Simulation summary

| Compound | Case | Functional | Remark | Absolute IR intensity A per cell (E-field perpendicular to the surface) [km/mol] |
|---|---|---|---|---|
| otherwise H-covered Si(110) | band of the bend of SiH bonded to three Si (the higher in wavenumber of 2 such; one mode per cell) at the reacting site before the step SiH3CH3(g) → SiH2CH3* + H* (at two bonded surface atoms (bare Si and bare Si)), 1.3 nm² cell | r²SCAN+rVV10 | not checked against measurements; this method's intensities are noisy on Si and Ge, and weak ones by twofold or more | 0.3 |